Computed values

α-quartz SiO2(0001) with 9.7 geminal silanols per nm², C atom (in C4H12N, which has no bond to the surface; bonded to 3 H and C; one of 2 alike) of reacted HNEt2 (turned into C4H12N (with H from the slab, with no bond to the surface)), coverage 0.70 per nm² / r2SCAN ΔSCF on r2SCAN+rVV10 geometries (remark: not checked against measurements; other products may be lower) / core-level C 1s binding-energy shift (relative to C bonded to 3 H and C in gaseous HNEt2): 0.47 eV / initial-state part of the C 1s shift (relative to C bonded to 3 H and C in gaseous HNEt2): 1.28 eV / final-state (screening) part of the C 1s shift (relative to C bonded to 3 H and C in gaseous HNEt2): -0.81 eV